DFT results

crystal  system  method  remark  area-normalized count of contacts between Zr in the film and Zr in the electrode [per nm²]  d<sub>min</sub>(film Zr–electrode Zr) [Å]  average Zr(film)–Zr(electrode) contact distance [Å]
a shorted capacitor of polar (Pca21) Hf0.5Zr0.5O2 (001) between Zr-ended ZrB2(0001) electrodes  8 cation planes thick, ordered alloy, AlB2-type ZrB2 strained to fit the film, abrupt single-domain model, polarization counted from cubic fluorite, at the interface that the polarization points away from  r2SCAN+rVV10  not checked against measurements; the film became distorted at an interface  12.6  3.12  3.59